First-principles data

compound & space group & system & theory & result & experiment \\
\hline
TiGe2N4 & R-3 & - & HSE06 & calculated direct band gap 3.42 eV & - \\
Y2AsTe3 & P-4m2 & - & r2SCAN+rVV10 & crystal density 6.59 g/cm^3; energy relative to competing phases 10 meV/atom; cohesive energy (E$_{coh}$) 4.60 eV/atom; density of states at the Fermi level 0.13 per eV per atom & - \\
Na$_2$ZnSiO$_4$ (sodium zinc orthosilicate) & Pc & temperature: 300 & r2SCAN & r2SCAN Boltzmann-transport lattice thermal conductivity κ$_l$ along the best-conducting direction at 300 K 6.78 W/(m·K); isotopically pure average lattice thermal conductivity at 300 K (r2SCAN, BTE) 5.33 W/(m·K); fractional four-phonon contribution to the inverse lifetime of heat-carrying phonons at 300 K from Boltzmann transport theory at the r2SCAN level 13 %; phonon mean free path at which the normalized cumulative κ$_L$ reaches 0.5 (BTE with r2SCAN, T = 300 K) 54.2 nm & - \\
Na$_2$BeF$_4$ (sodium fluoroberyllate) & P2$_1$/c & - & r2SCAN & electronic dielectric constant 1.75; lowest optical phonon frequency 81 1/cm; max. Gamma-point phonon frequency (incl. LO/TO splitting) 948 1/cm; dielectric factor 1/ε∞ − 1/ε0 in the Fröhlich coupling 0.348 & - \\
PbGaI$_5$ & P4/n & - & r2SCAN+rVV10 & largest principal effective mass of holes 3.78 m₀; separation ΔE between the top valence band and the next lower band at the hole band edge 0.00 eV; minimum CB to CB+1 separation ΔE$_{min}$ around the CBM 0.00 eV; smallest separation ΔE$_{min}$ to the next band for near-edge hole states 0.00 eV; limited electron density-of-states effective mass 2.43 m₀ & - \\
CuHgSCl & Pmc2$_1$ & - & r2SCAN+D4 & crystal density 6.22 g/cm^3; energy relative to competing phases 13 meV/atom & CuHgSCl (orthorhombic): density = 6.16 g/cm³ (295 K, calculated from X-ray cell) \\
CuTe$_2$Br & P2$_1$/c & - & r2SCAN+rVV10, averaged at 300 K & direction-averaged hole mass 1.51 m₀ & - \\
Ag3NbTe4 & P-43m & - & r2SCAN, of the electrons alone, at long wavelengths & refractive index anisotropy (Δn) 0.000; refractive index (RI) 2.683 & - \\
Cs2Rb3AgSb2 & R-3m & - & r2SCAN+rVV10 & atomic volume 42 A^3/atom & - \\
LaIn$_2$ & Imma & - & isotropic Eliashberg theory in PBEsol & isotropic Eliashberg T$_c$ 0.3 K & - \\
KNbTe$_2$ & P6$_3$/mmc & - & r2SCAN & heat of formation -0.8 eV/atom & - \\
CdAs$_2$ (cadmium diarsenide) & Pna2$_1$ & - & HSE06+D3 & total magnetic moment per atom 0.0 μB per atom & - \\
YNiSi & Pnma & - & a learned potential, quasi-harmonic to first order, on a structure that the potential relaxed and DFT didn't & thermal expansion coefficient along the c axis at 300 K from a machine-learned potential 10.3 ×10⁻⁶ K⁻¹ & - \\
SrBiO2Br & Cmcm & - & r2SCAN+rVV10 & orientation-averaged dn/dp 16.68 10⁻³ per GPa; highest photoelastic stress coefficient 8.4 per TPa; maximum acousto-optical figure of merit n⁶p²/(ρv³) for longitudinal sound waves 22 10⁻¹⁵ s³/kg; largest Brillouin scattering figure of merit n⁷p²/ρv 340.7 10⁻⁹ m² s/kg & - \\
Li$_2$IrF & P6$_3$/mmc & - & optB86b-vdW & heat of formation -1.6 eV/atom & - \\
Si(NH$_2$)F$_3$ & C222$_1$ & - & HSE06 & calculated direct band gap 8.91 eV & - \\